DFT results

DD-PBE0 on HSE06 geometries run on 4H-carborundum, complex formed by substitutional vanadium on the silicon site and a vacancy on the carbon sublattice, 4H polytype, charge -2, spin 1/2, on the hexagonal site of C and the quasi-cubic site of Si, about Cs symmetry, nucleus: Si with 3 C at 1.92 to 1.96 Å and 1 V at 2.58 Å, 2.58 Å from the atom with the most spin, mean of 2 alike (remark: the isotropic part lacks core polarization) finished: isotropic HFCC of ²⁹Si = 76.6 MHz, ²⁹Si dipolar hyperfine coupling T (A∥ = a_iso + 2T) = 4.00 MHz